First-principles data

1. ordered Mg₀.₇₅Cd₀.₂₅Te (space group P4̄3m, cubic), W atom occupying a Cd lattice site, alloy with an ordered atomic arrangement: HSE06 highest stable charge state 2 e, lowest thermodynamically stable charge state -1 e
2. polar Pca2₁ Hf₀.₅Zr₀.₅O₂ containing Lu on 6.25% of cation sites together with compensating O-site vacancies on 1.56% of O sites, (001)-oriented film at -2% epitaxial strain, biaxial, one Hf₁₅Zr₁₅Lu₂O₆₃ special quasirandom structure, uniform switching through the t-phase: PBEsol (remark: not checked against measurements) activation barrier for ferroelectric switching 42.0 meV per formula unit, relative energy of the reversed state (initial state = 0, dopants not redistributed) 11.4 meV per formula unit, P_s along c (ΔP/2) 55.4 μC cm⁻²
3. amorphous In-Ga-O with In:Ga = 2:1, Ga atom (neighbours O at 1.80, 1.84, 1.87 and 1.94 Å; nearest metal Ga at 2.80 Å; 3.7 Å from the defect) at interstitial H (charge +1; as a hydroxyl; nearest metals Ga at 2.5 Å, In at 2.7 Å, In at 2.8 Å, Ga at 3.1 Å and In at 3.1 Å): r²SCAN (remark: not checked against measurements; a learned potential made the glass; includes a lasting rearrangement of the glass; without the cell's charged background, about 0.2 eV higher per unit of positive charge; with the core hole its sign may differ) initial-state chemical shift of the Ga 1s binding energy from its mean in the defect-free film 0.08 eV, initial-state contribution to the Ga 1s binding energy shift, referenced to the same atom with no defect present 0.19 eV
4. α-aluminum(III) oxide, In atom occupying an Al lattice site, spin state with total moment 1 μB for defect charge +1 and 0 μB for defect charge 0: DD-r²SCAN generalised configuration coordinate offset ΔQ between the +1 and 0 charge states 1.79 amu^½ Å, maximum atomic displacement between charge states +1 and 0 0.15 angstrom